Relaxed structures from a DFT study of the aqueous oxidation of the Si-Si bond of SiF3-Si(GeH3)3 (a cluster model of SiGe) by HO2⁻; 3 further explicit waters, multistep oxidation

They can include metastable forms and fragments. Learned potentials proposed many of the starting structures.

The reactants' complex (3 F, 3 Ge, 16 H, 5 O and 2 Si atoms, charge -1, singlet), relaxed in B3LYP-D4 in a continuum of water:
29
pbc="F F F"
F -2.912 0.923 1.596
Si -1.56 0.171 1.086
F -2.048 -1.362 1.204
F -0.584 0.484 2.323
Si -1.081 1.06 -1.006
Ge -2.713 2.766 -1.403
Ge 1.122 1.992 -0.983
Ge -1.322 -0.674 -2.639
O 1.447 -1.646 1.459
O 0.597 -1.078 0.419
O 3.533 -2.51 0.089
O -0.202 -3.173 2.847
O 2.82 0.449 2.337
H -2.463 3.408 -2.783
H -4.137 2.174 -1.387
H -2.625 3.867 -0.326
H 1.463 2.503 0.431
H 1.177 3.188 -1.956
H 2.174 0.954 -1.41
H -2.77 -1.201 -2.642
H -0.364 -1.846 -2.347
H -0.998 -0.099 -4.032
H 0.42 -1.836 -0.163
H 4.109 -1.737 -0.006
H 2.745 -2.175 0.618
H -1.077 -2.882 2.552
H 0.434 -2.591 2.327
H 2.531 1.199 1.796
H 2.279 -0.327 2

The products' complex (3 F, 3 Ge, 16 H, 5 O and 2 Si atoms, charge -1, singlet), relaxed in B3LYP-D4 in a continuum of water:
29
pbc="F F F"
F -0.703 -1.383 -2.603
Si 0.011 -2 -1.179
F 0.745 -2.714 0.198
F -0.858 -3.377 -1.385
Si -0.492 -0.172 1.245
Ge -0.867 -1.866 2.9
Ge 1.699 0.76 1.523
Ge -2.122 1.563 1.482
O -2.03 1.075 -2.641
O -0.668 -0.787 -0.284
O 0.145 2.573 -1.74
O 1.512 -1.801 -1.901
O 2.238 0.863 -2.254
H -1.473 -1.262 4.188
H 0.432 -2.597 3.302
H -1.86 -2.923 2.365
H 1.992 0.996 3.022
H 2.784 -0.191 0.973
H 1.849 2.117 0.801
H -1.815 2.771 0.571
H -2.145 2.07 2.941
H -3.54 1.056 1.135
H 0.903 1.953 -1.884
H 0.082 2.668 -0.778
H -1.299 1.646 -2.311
H 2.242 -2.133 -1.356
H 1.981 -0.084 -2.163
H -1.646 0.178 -2.606
H 2.902 1.001 -1.561

An intermediate (3 F, 3 Ge, 16 H, 5 O and 2 Si atoms, charge -1, singlet), relaxed in B3LYP-D4 in a continuum of water:
29
pbc="F F F"
F 2.443 2.369 1.144
Si 1.586 1.597 -0.116
F 1.257 3.048 -0.814
F 3.001 1.015 -0.729
Si 0.22 0.54 1.501
Ge -1.888 -0.258 0.704
Ge 1.401 -1.313 2.446
Ge -0.196 2.063 3.297
O 0.621 0.697 -1.291
O 0.939 0.943 -2.704
O -1.526 0.313 -3.621
O -1.383 -2.327 -2.896
O 0.971 -2.003 -1.537
H -2.559 0.762 -0.243
H -1.754 -1.59 -0.062
H -2.862 -0.504 1.881
H 1.566 -2.464 1.427
H 2.814 -0.896 2.911
H 0.654 -1.887 3.671
H -0.728 3.419 2.778
H -1.253 1.495 4.272
H 1.085 2.346 4.112
H -0.542 -2.288 -2.372
H -2.17 0.743 -3.038
H 0.044 0.769 -3.102
H -1.549 -0.644 -3.364
H -2.07 -2.505 -2.235
H 0.997 -2.407 -0.656
H 0.879 -1.034 -1.364

An intermediate (3 F, 3 Ge, 16 H, 5 O and 2 Si atoms, charge -1, singlet), relaxed in B3LYP-D4 in a continuum of water:
29
pbc="F F F"
F -1.278 0.779 -0.954
Si -0.537 1.439 0.478
F -1.013 2.934 -0.025
F 0.137 2.151 1.896
Si 1.557 0.558 -0.101
Ge 2.915 2.315 -0.988
Ge 2.641 -0.286 1.854
Ge 1.471 -1.213 -1.702
O -2.304 -1.455 -2.065
O -3.2 -1.963 -1.056
O -1.478 -2.192 0.978
O -1.659 0.573 1.397
O -4.282 0.251 0.379
H 3.041 3.477 0.022
H 4.34 1.817 -1.316
H 2.308 2.888 -2.288
H 3.943 -1.039 1.5
H 3.009 0.844 2.841
H 1.721 -1.278 2.602
H 0.745 -0.797 -2.999
H 0.744 -2.452 -1.133
H 2.899 -1.664 -2.09
H -3.418 0.455 0.793
H -2.579 -2.19 -0.304
H -0.592 -2.338 0.61
H -1.594 0.741 2.35
H -1.967 -0.615 -1.671
H -1.506 -1.231 1.189
H -4.063 -0.508 -0.199

An intermediate (3 F, 3 Ge, 16 H, 5 O and 2 Si atoms, charge -1, singlet), relaxed in B3LYP-D4 in a continuum of water:
29
pbc="F F F"
F -1.7 -1.858 1.468
Si -0.21 -1.649 0.685
F -0.252 -3.257 0.124
F 0.677 -2.121 2.05
Si -0.151 0.696 1.239
Ge -2.178 1.852 0.705
Ge 1.584 2.02 0.263
Ge 0.116 0.975 3.6
O 1.188 -1.28 -0.342
O 1.81 -2.382 -1.111
O -0.497 0.391 -2.756
O -1.368 -1.283 -0.938
O 1.522 -1.233 -3.584
H -2.411 1.959 -0.822
H -2.198 3.298 1.257
H -3.42 1.136 1.291
H 1.461 2.104 -1.28
H 2.993 1.454 0.562
H 1.577 3.484 0.774
H -0.025 2.45 4.054
H -0.934 0.164 4.397
H 1.507 0.496 4.085
H 1.193 -3.125 -0.939
H 0.248 -0.151 -3.127
H -0.066 1.155 -2.34
H -1.049 -0.595 -1.606
H -2.292 -1.076 -0.725
H 1.232 -1.886 -4.239
H 1.644 -1.742 -2.746
